Calculated properties

Calculations on the aqueous cleavage of the Si-N bond of Si(NHSiH3)2(OH)-NHSiH3 (a cluster model of silicon nitride) by OH⁻ (3 further explicit waters, etchant at 1 mol/L, associative path) with PBE0-D3(BJ)/SMD//B3LYP-D4 (remark: this method missed its lab check; the change with temperature is unreliable; ωB97M-V's Si-N barriers are far below those from measured etch rates) yield a log10 of the Eyring rate constant per bond (s⁻¹) at 80 °C and 1 M etchant of 2.7. With r²SCAN-D4/SMD//B3LYP-D4, we obtain for the aqueous cleavage of the P-O bond of PO(OH)2-OSi(OH)3 (a cluster model of phosphosilicate glass) by HF with H3O⁺ (explicit solvation by 3 extra waters, 1 molar etchant in preassociated form, associative channel, distinct from the lowest channel identified) (remark: this method missed its lab check) a Gibbs free energy barrier at 25 °C (largest rise from the reactants or any preceding minimum) of 90.1 kJ/mol. With optB88-vdW//r²SCAN+rVV10, we obtain for the reaction [C5H7O2]* + Mo(CO)6 → [C5H7O2]Mo(CO)5* + CO at a full inhibitor layer of acetylacetone (enol) (bound by Hacac + NH2* → C5H7O2* + NH3; 3.4 per nm²) on a-Si3N4 slab terminated by NH2 (4.3 nm⁻²) and NH (4.3 nm⁻²) (surface cell area 1.16 nm²) (remark: not checked against measurements; its edge-sharing tetrahedra may be unusually reactive; one patch of a glass that a learned potential made; the slab has a lower form) a TS energy relative to separated reactants of 0.49 eV, an activation barrier relative to the adsorbed state of 1.11 eV, a reaction energy from the separated reactants to the adsorbed products of 0.17 eV and an overall reaction energy, separated reactants to separated products of 0.18 eV. With r²SCAN+rVV10, we obtain for SiH4 adsorbed on the fluorinated m-ZrO2(-111) surface with a surface F density of 18.0 nm⁻² (adsorbed as the whole molecule, 0.75 per square nanometre) (remark: the surface is metastable, as it has a lower form) a net atoms-in-molecules (Bader) charge on the adsorbate of 0.07 e and a change in vacuum level on adsorption of -0.32 eV. With r2SCAN meta-GGA, we obtain for bismuth-doped SiGe (F-43m) with a dopant concentration of 7.3×10²⁰ atoms/cm³ (3.12% of the silicon replaced) (atomically ordered alloy, neutral dopants on a regular lattice, r2SCAN cell of the dopant-free crystal, SOC off) (remark: not checked against measurements) a no. of mobile electrons per dopant atom of 1. Calculations on an O atom (bonded to C, and to Hf of the surface; O-C 1.17 Å, O-surface Hf 2.48 Å; one of 2 alike) of intact adsorbed Mo(CO)6 on bare monoclinic HfO2(-111) (coverage 0.76 per nm²) with r²SCAN+rVV10 yield a vertical distance above the highest heavy atom of the adsorbate-free surface of 1.4 angstrom. With transition-state theory on HSE06-D3(BJ)//r²SCAN+rVV10, we obtain for the reaction Ge-H* + SiH3Cl → Ge-SiH3* + HCl on Ge(100)-(2×1) with H-Ge-Ge-H surface dimers (one H per dimer atom) (1.28 nm² surface unit cell, gas-phase pressure of 10 Pa) (remark: r2SCAN+rVV10 missed its lab check on sticking probabilities; with estimated vibrations) a common logarithm of the net per-site reaction rate in s⁻¹ at 150 °C, competition from other reactions ignored of -14.3, a common logarithm of the net per-site reaction rate in s⁻¹ at 250 °C, competition from other reactions ignored of -11.2, a common logarithm of the net per-site reaction rate in s⁻¹ at 350 °C, competition from other reactions ignored of -9.1 and a common logarithm of the net per-site reaction rate in s⁻¹ at 450 °C, competition from other reactions ignored of -7.5. With CCSD(T)//ωB97X-D3(BJ), we obtain for the gas-phase ion-pair formation e⁻ + HfCl(OEt) → Hf(OEt)⁺ + Cl⁻ + e⁻ (remark: not checked against measurements; the spin-orbit correction may lower a closed shell slightly too much; spin-contaminated) a thermochemical threshold at 0 K of 7.77 eV.